DFT results

ordered Hf0.5Zr0.5S3 (Pm) by r2SCAN + spin-orbit coupling => Seebeck coefficient S of the undoped material at 900 K -266 uV/K